Simulation summary

zinc-blende InSb in F-43m, Fe on In's site / r2SCAN+rVV10 / net atomic charge of Fe from Bader analysis, defect charge state 0 0.59 e
ZnInGaO4 (IGZO) in R3m, interstitial iron / r2SCAN / net atomic charge of Fe from Bader analysis, defect charge state +2 1.31 e / net atomic charge of Fe from Bader analysis, defect charge state +1 0.99 e
GaSb (gallium(III) antimonide), iron replacing gallium / r2SCAN+rVV10 (remark: this charge state isn't settled) / net atomic charge of Fe from Bader analysis, defect charge state 0 0.55 e
tetragonal barium metatitanate in P4mm, iron replacing titanium / r2SCAN (remark: the perfect host is probably unstable at 0 K; this charge state isn't settled) / net atomic charge of Fe from Bader analysis, defect charge state +2 1.94 e
InAl7N8 in Cm, Fe on Al's site, an ordered alloy, on the 2a site with 4 N neighbours at a mean 1.91 Å / r2SCAN / net atomic charge of Fe from Bader analysis, defect charge state +2 1.56 e / net atomic charge of Fe from Bader analysis, defect charge state +1 1.54 e / net atomic charge of Fe from Bader analysis, defect charge state 0 1.52 e / net atomic charge of Fe from Bader analysis, defect charge state -1 1.17 e
zincblende cadmium monosulfide, iron replacing cadmium / r2SCAN / net atomic charge of Fe from Bader analysis, defect charge state +1 1.30 e / net atomic charge of Fe from Bader analysis, defect charge state 0 1.11 e
rhombohedral germanium(II) telluride, iron replacing germanium / r2SCAN+rVV10 / net atomic charge of Fe from Bader analysis, defect charge state 0 0.77 e / net atomic charge of Fe from Bader analysis, defect charge state -1 0.55 e